Simulation summary

Ba8Bi4O17(001) surface [Cm, No. 8] / r²SCAN (remark: may be polar) / surface energy 0.81 J/m2
HgIn2Se3 [Pmma, No. 51] / r2SCAN+rVV10 / crystal density 5.94 g/cc / signed distance to the hull of all other phases (positive above) 149 meV per atom / cohesive energy per atom 2.77 eV atom⁻¹
Ca2CdS3 [Fdd2, No. 43] / r²SCAN / cell volume per atom 29.1 Å^3/atom
normal spinel magnesium orthostannate [Fd-3m, No. 227] / r²SCAN / incompressibility 158 GPa
HoNiGe2 [Cmcm, No. 63] / r²SCAN / elastic shear modulus 44 GPa / elastic modulus 117 GPa
Fe7Ti3O15 [Cc, No. 9] / r²SCAN / magnetic moment 0.00 μB per atom
GdFeNi4 [Cmmm], (110) surface, slab: large / RPBE / H adsorption energy (RPBE) -0.70 eV / O adsorption energy (RPBE) -1.73 eV / hydrogen adsorption energy minus oxygen adsorption energy calculated with the RPBE functional 1.03 eV
Ti3N2 [R-3c], (01-12) surface / r²SCAN / work function 3.11 eV
Fe2Co2Al(118) surface [I4/mmm, No. 139] / r²SCAN / surface energy 2.57 J/m2
TaBSe [R-3m, No. 166] / r2SCAN+D4 / E_exf 19.7 meV Å⁻² / E_exf (no vdW term) 4.69 meV Å⁻²
Hf4Co4Ge7 [I4/mmm, No. 139] / r²SCAN / cell volume per atom 14.8 Å^3/atom
Fe5B3 [I4/mcm, No. 140] / r²SCAN / crystal density 7.21 g/cc / signed distance to the hull of all other phases (positive above) 11 meV per atom / cohesive energy per atom 5.47 eV atom⁻¹ / Fermi-level density of states 0.46 per eV per atom
Ti2VMo2 [I4/mmm, No. 139] / r²SCAN / cell volume per atom 15.6 Å^3/atom
SrCdO2 [Pnma, No. 62] / r²SCAN / incompressibility 105 GPa
Nb2Si [Pnma, No. 62] / r²SCAN / cell volume per atom 16.5 Å^3/atom
Th4Pd15Tl [P4/mmm, No. 123] / r²SCAN / E_form -0.83 eV atom⁻¹
Sr4HfO6 [R-3c], interstitial C / the study of a defect (r2SCAN, against HSE06's band edges) / mid-gap defect formation energy in the most favourable chemical-potential limit 3.62 eV / formation energy of the interstitial with the Fermi level at midgap, referenced to the pure element 3.62 eV
Pd5Ga2Si [Pbam, No. 55] / r²SCAN / E_form -0.63 eV atom⁻¹
HfZr2N4 [Pnma, No. 62] / a calculation of effective masses (r2SCAN on HSE06's structure, without spin-orbit coupling) / ⟨mh*⟩ 0.85 m_0 / lowest hole effective mass in any crystal direction 0.60 m_0 / hole effective mass in the heaviest direction 1.82 m_0 / hole density-of-states effective mass 0.84 m_0 / VB1–VB2 splitting at the VBM 0.36 eV / minimum splitting between the top two valence bands near the VBM 0.20 eV
Zr7SiO16 [P1, No. 1] / r²SCAN / E_form -3.57 eV atom⁻¹
ordered CuGa0.875Al0.125O2 [P1, No. 1] / r²SCAN / magnetic moment 0.00 μB per atom
stibioclaudetite (SbAsO3) [P21/c] / r2SCAN+rVV10 / elastic shear modulus 19 GPa / elastic modulus 45 GPa
Ba7MgTa32O88 [P312, No. 149] / r²SCAN / crystal density 7.97 g/cc / signed distance to the hull of all other phases (positive above) 17 meV per atom / cohesive energy per atom 7.24 eV atom⁻¹
ZnBeGe2N4(100) surface [Pc, No. 7] / r2SCAN+rVV10 (remark: from the mean of two faces 0.6 eV apart) / E_vac − E_VBM (semilocal DFT) 6.29 eV / electron affinity χ from a semilocal functional 3.23 eV
Mg8Cd7GeSe8S8 [Cm, No. 8] / HSEsol / cell volume per atom 25.1 Å^3/atom
ordered Zr0.75Ti0.25N(010) surface [Cmmm, No. 65] / r²SCAN / surface energy 1.55 J/m2
Cd4BeTe5 [Imm2] / r2SCAN+rVV10 / E_form -0.48 eV atom⁻¹
LiZnP [F-43m] / r²SCAN / E_form -0.66 eV atom⁻¹
Sr3AlO [P4/mmm] / r²SCAN / elastic shear modulus 29 GPa / elastic modulus 71 GPa
Li10SiP2S12 [P1, No. 1] / a calculation of effective masses (r2SCAN on HSE06's structure, without spin-orbit coupling) / electron density-of-states effective mass 0.77 m_0 / hole density-of-states effective mass 9.19 m_0 / ⟨mh*⟩ 13.40 m_0 / minimum CB to CB+1 separation ΔE_min around the CBM 0.37 eV / electron effective mass in the lightest direction 0.72 m_0 / electron effective mass in the heaviest direction 1.00 m_0
Ti8C4N3 [C2/m, No. 12] / r²SCAN / magnetic moment 0.00 μB per atom
Mg3Si2 [P4/mbm, No. 127], Cl at an interstitial site / r²SCAN / binding energy for single-Cl insertion 1.07 eV / partial atomic volume of a single added Cl atom 18.9 Å^3 / change in total magnetic moment of the cell on adding one Cl atom 0.00 μ_B